{"formula": "clean (-111) face of HfO2 in the monoclinic phase", "case": "Cl atom (bonded to Mo, and to Hf of the surface; Cl-Mo 2.69 Å, Cl-surface Hf 2.54 Å) of intact adsorbed MoOCl4, adsorbed at an areal density of 0.76/nm²", "xc": "PBEsol ΔSCF on r²SCAN+rVV10 geometries", "remark": "its lab check passed, but had no case like this", "core-level Cl 2p3/2 binding energy (from the vacuum level of the adsorbate-free surface, calibrated to one measured line) [eV]": 203.53}
{"formula": "α-cristobalite SiO2(101) with 4.9 single silanols per nm²", "case": "Cl atom (in C6H18ClGaSbSi2; bonded to Ga; accepting an H bond from O) of the adsorbed product of the step O-GaCl2* + Sb(SiMe3)3 → O-GaCl(Sb(SiMe3)2)* + SiMe3Cl (earlier: GaCl3 monomer binds at O-H and loses Cl as HCl), coverage 0.61 per nm²", "xc": "HSE06 ΔSCF on r²SCAN+rVV10 geometries", "remark": "its lab check passed, but had no case like this; the product may have lower forms; less sure, as electrons probably drifted into a level that the hole pulls down", "core-level Cl 2p3/2 binding energy (from the vacuum level of the adsorbate-free surface, calibrated to one measured line) [eV]": 204.52}
{"formula": "AlN(10-10), with one F on each top Al and one H on each top N", "case": "Cl atom (bonded to Al of the surface; accepting an H bond from N) of reacted SiH2Cl2 (split into ClFH2Si (with F from the slab, with no bond to the surface) and Cl (on Al)), coverage 1.08 per nm²", "xc": "r²SCAN ΔSCF on r²SCAN+rVV10 geometries", "remark": "its lab check passed, but had no case like this; other products may be lower", "core-level Cl 2p3/2 binding energy (from the vacuum level of the adsorbate-free surface, calibrated to one measured line) [eV]": 205.24}
{"formula": "bare W(110)", "case": "Cl atom (bonded to Ta, and to W of the surface; one of 2 alike) of intact adsorbed TaCl5, coverage 0.88 per nm²", "xc": "r²SCAN ΔSCF on r²SCAN+rVV10 geometries", "remark": "its lab check passed, but had no case like this; partly dissociated, with a bond stretched by over 18%; at best metastable, as a reacted form is lower", "core-level Cl 2p3/2 binding energy (from the Fermi level, calibrated to one measured line) [eV]": 199.22}
{"formula": "Si(100)-p(2×2) (clean, buckled dimers)", "case": "Cl atom (in ClMoO2; bonded to Mo) of reacted MoO2Cl2 (split into ClMoO2 (on Si) and Cl (on Si)), adsorbed at an areal density of 0.85/nm²", "xc": "r²SCAN ΔSCF on r²SCAN+rVV10 geometries", "remark": "its lab check passed, but had no case like this; other products may be lower", "core-level Cl 2p3/2 binding energy (from the vacuum level of the adsorbate-free surface, calibrated to one measured line) [eV]": 203.88}
{"formula": "distorted form of the adsorbate-free c-TaN(100) surface", "case": "Cl atom (in ClSi; bonded to Si, and to Ta of the surface) of reacted SiCl2 (split into ClSi (on N and Ta) and Cl (on Ta)), adsorbed at an areal density of 0.65/nm²", "xc": "r²SCAN ΔSCF on r²SCAN+rVV10 geometries", "remark": "its lab check passed, but had no case like this; the thin slab distorts; the surface is metastable, as it has a lower form; includes a rearrangement of the slab; the slab is probably too thin, so it may be 0.4 eV off; other products may be lower", "core-level Cl 2p3/2 binding energy (from the Fermi level, calibrated to one measured line) [eV]": 199.51}
{"formula": "adsorbate-free Ta (110) facet", "case": "Cl atom (in ClSi; bonded to Si) of reacted Si2Cl6 (split into ClSi (on Ta), 5 × Cl (on Ta) and Si (on Ta)), adsorbed at an areal density of 0.81/nm²", "xc": "RPBE ΔSCF on r²SCAN+rVV10 geometries", "remark": "its lab check passed, but had no case like this; other products may be lower", "core-level Cl 2p3/2 binding energy (from the Fermi level, calibrated to one measured line) [eV]": 198.79}
{"formula": "bare Ir(111)", "case": "Cl atom (in Cl3Mo; bonded to Mo) of the adsorbed product of the step MoCl4* → MoCl3* + Cl* (earlier: MoCl5 dissociates at its bond to Cl), coverage 0.98 per nm²", "xc": "RPBE ΔSCF on r²SCAN+rVV10 geometries", "remark": "its lab check passed, but had no case like this; the product may have lower forms; a charge-transfer final state, so the main line may lie higher", "core-level Cl 2p3/2 binding energy (from the Fermi level, calibrated to one measured line) [eV]": 197.48}
{"formula": "adsorbate-free Cu (111) facet", "case": "Cl atom (bonded to 3 Cu of the surface) of the adsorbed product of the step WCl5 → WCl4* + Cl*, adsorbed at an areal density of 1.14/nm²", "xc": "PBEsol ΔSCF on r²SCAN+rVV10 geometries", "remark": "its lab check passed, but had no case like this; may be in another magnetic state; the product may have lower forms", "core-level Cl 2p3/2 binding energy (from the Fermi level, calibrated to one measured line) [eV]": 198.29}
{"formula": "adsorbate-free Pt (111) facet", "case": "Cl atom (in Cl2Ti; bonded to Ti; one of 2 alike) of the adsorbed product of the step TiCl3* → TiCl2* + Cl* (earlier: TiCl4 dissociates at its bond to Cl), adsorbed at an areal density of 0.94/nm²", "xc": "RPBE ΔSCF on r²SCAN+rVV10 geometries", "remark": "its lab check passed, but had no case like this; the program warned about the relaxation's electronic state; the product may have lower forms", "core-level Cl 2p3/2 binding energy (from the Fermi level, calibrated to one measured line) [eV]": 197.95}
{"formula": "bare 4H-SiC(11-20)", "case": "Cl atom (bonded to Hf; Cl-Hf 2.33 Å) of intact adsorbed HfCl4, coverage 0.93 per nm²", "xc": "r²SCAN ΔSCF on r²SCAN+rVV10 geometries", "remark": "its lab check passed, but had no case like this", "core-level Cl 2p3/2 binding energy (from the vacuum level of the adsorbate-free surface, calibrated to one measured line) [eV]": 204.52}
{"formula": "clean (010) surface of β-Ga2O3", "case": "Cl atom (bonded to 2 Ga of the surface) of reacted ZrCl4 (split into Cl3Zr (on Ga and O) and Cl (on Ga)), adsorbed at an areal density of 0.73/nm²", "xc": "r²SCAN ΔSCF on r²SCAN+rVV10 geometries", "remark": "its lab check passed, but had no case like this; the surface is metastable, as it has a lower form; other products may be lower", "core-level Cl 2p3/2 binding energy (from the vacuum level of the adsorbate-free surface, calibrated to one measured line) [eV]": 205.65}
{"formula": "bare wurtzite ZnO(10-10)", "case": "Cl atom (bonded to Mo) of intact adsorbed MoO2Cl2, coverage 0.75 per nm²", "xc": "HSE06 ΔSCF on r²SCAN+rVV10 geometries", "remark": "its lab check passed, but had no case like this; partly dissociated, with a bond stretched by over 18%; at best metastable, as a reacted form is lower; less sure, as electrons probably drifted into a level that the hole pulls down", "core-level Cl 2p3/2 binding energy (from the vacuum level of the adsorbate-free surface, calibrated to one measured line) [eV]": 204.40}
{"formula": "hydroxylated monoclinic ZrO2 (-111) facet with 4.5 μ-OH groups per nm²", "case": "Cl atom (bonded to Si) of intact adsorbed SiCl4, adsorbed at an areal density of 0.75/nm²", "xc": "r²SCAN ΔSCF on r²SCAN+rVV10 geometries", "remark": "its lab check passed, but had no case like this; partly dissociated, with a bond stretched by over 18%; a bond of the surface opens", "core-level Cl 2p3/2 binding energy (from the vacuum level of the adsorbate-free surface, calibrated to one measured line) [eV]": 203.24}
{"formula": "TiN(100) (clean surface)", "case": "Cl atom (bonded to W) of intact adsorbed WOCl4, adsorbed at an areal density of 0.86/nm²", "xc": "RPBE ΔSCF on r²SCAN+rVV10 geometries", "remark": "its lab check passed, but had no case like this; a charge-transfer final state, so the main line may lie higher", "core-level Cl 2p3/2 binding energy (from the Fermi level, calibrated to one measured line) [eV]": 197.98}
{"formula": "adsorbate-free Co (0001) facet", "case": "Cl atom (bonded to Zr, and to Co of the surface; one of 2 alike) of intact adsorbed ZrCl4, adsorbed at an areal density of 1.19/nm²", "xc": "RPBE ΔSCF on r²SCAN+rVV10 geometries", "remark": "its lab check passed, but had no case like this", "core-level Cl 2p3/2 binding energy (from the Fermi level, calibrated to one measured line) [eV]": 198.49}
{"formula": "Cu2O(111) (clean surface)", "case": "Cl atom (bonded to Cu of the surface) of reacted SiCl4 (split into Cl3Si (on Cu and O) and Cl (on Cu)), adsorbed at an areal density of 0.81/nm²", "xc": "HSE06 ΔSCF on r²SCAN+rVV10 geometries", "remark": "its lab check passed, but had no case like this; another termination may be more stable; the surface is metastable, as it has a lower form; includes a rearrangement of the slab; other products may be lower", "core-level Cl 2p3/2 binding energy (from the vacuum level of the adsorbate-free surface, calibrated to one measured line) [eV]": 203.05}
{"formula": "bare α-Al2O3(0001)", "case": "Cl atom (bonded to W, and to Al of the surface; one of 2 alike) of intact adsorbed WOCl4, coverage 0.73 per nm²", "xc": "r²SCAN ΔSCF on r²SCAN+rVV10 geometries", "remark": "its lab check passed, but had no case like this; partly dissociated, with a bond stretched by over 18%; at best metastable, as a reacted form is lower; a bond of the surface opens", "core-level Cl 2p3/2 binding energy (from the vacuum level of the adsorbate-free surface, calibrated to one measured line) [eV]": 204.70}
{"formula": "fluorinated bixbyite Y2O3(111) at a bridging F coverage of 3.1 nm⁻²", "case": "Cl atom (bonded to 3 Y of the surface) of reacted MoO2Cl2 (split into ClMoO2 (on O and Y) and Cl (on Y)), adsorbed at an areal density of 0.52/nm²", "xc": "HSE06 ΔSCF on r²SCAN+rVV10 geometries", "remark": "its lab check passed, but had no case like this; other products may be lower", "core-level Cl 2p3/2 binding energy (from the vacuum level of the adsorbate-free surface, calibrated to one measured line) [eV]": 203.05}
{"formula": "Ge(100)-(2×1), with one OH and one H on each dimer, and every OH on the same side of the row", "case": "Cl atom (bonded to Ge of the surface; accepting an H bond from O) of reacted Cl2 (split into Cl (on Ge) and Cl (with no bond to the surface)), coverage 0.78 per nm²", "xc": "PBEsol ΔSCF on r²SCAN+rVV10 geometries", "remark": "other products may be lower", "core-level Cl 2p3/2 binding energy (from the vacuum level of the adsorbate-free surface, calibrated to one measured line) [eV]": 203.36}
{"formula": "clean (10-10) surface of β-Si3N4", "case": "Cl atom (bonded to Si, and to Si of the surface) of intact adsorbed SiCl4, adsorbed at an areal density of 0.76/nm²", "xc": "HSE06 ΔSCF on r²SCAN+rVV10 geometries", "remark": "its lab check passed, but had no case like this; at best metastable, as a reacted form is lower", "core-level Cl 2p3/2 binding energy (from the vacuum level of the adsorbate-free surface, calibrated to one measured line) [eV]": 207.34}
{"formula": "uncovered (111) face of In2O3 in its bixbyite form", "case": "Cl atom (in Cl4Ta; bonded to Ta; one of 2 alike) of reacted TaCl5 (split into Cl4Ta (on In and O) and Cl (on In)), adsorbed at an areal density of 0.56/nm²", "xc": "PBEsol ΔSCF on r²SCAN+rVV10 geometries", "remark": "its lab check passed, but had no case like this; other products may be lower", "core-level Cl 2p3/2 binding energy (from the vacuum level of the adsorbate-free surface, calibrated to one measured line) [eV]": 203.87}
{"formula": "amorphous Ta2O5 surface at a coverage of 4.7 OH per nm²", "case": "Cl atom (in CH3AlCl; bonded to Al; accepting an H bond from O) of the adsorbed product of the step O-H* + AlMe2Cl → O-AlMeCl* + CH4, adsorbed at an areal density of 0.79/nm²", "xc": "PBEsol ΔSCF on r²SCAN+rVV10 geometries", "remark": "its lab check passed, but had no case like this; one small patch, and a learned potential made the glass; the surface is metastable, as it has a lower form; the product may have lower forms", "core-level Cl 2p3/2 binding energy (from the vacuum level of the adsorbate-free surface, calibrated to one measured line) [eV]": 203.09}